Calculated properties

monoclinic Cu2In2Sb (C2/m, #12), (100) slab, film thickness 12.9 Å
functional: DFT-HSE06
density of states within about 0.2 eV of the Fermi level: 0.368 states/eV per atom

tetragonal Sr2Pt4AlSi3 (P-4m2, #115), neutral Al-on-Sr antisite defect, relative to the pure elements, supercell of 30 atoms
functional: rev-vdW-DF2
remark: doubtful: it includes the strain energy of another functional's geometry
formation energy: 3.02 eV